Computed values

Calculations on Hf2C (space group Fd-3m) with MS-PBEl yield a DOS within ~0.4 eV of E_F of 0.363 states/eV per atom.
Calculations on Sn2InN (space group R3m) with AM05 yield a DOS within ~0.2 eV of E_F of 0.380 states/eV per atom and a Fermi-surface average of v_F of 8.188 10⁵ m/s.
Calculations on ordered Sn0.5Ge0.5O2 (space group Cmmm) (biaxially strained by +3% in the (001) plane, cell otherwise fixed) with B1WC yield a calculated E_g of 2.0 eV.
With OFR2, we obtain for YNbS4 (space group P2/c) a formation enthalpy of -1.5 eV atom⁻¹.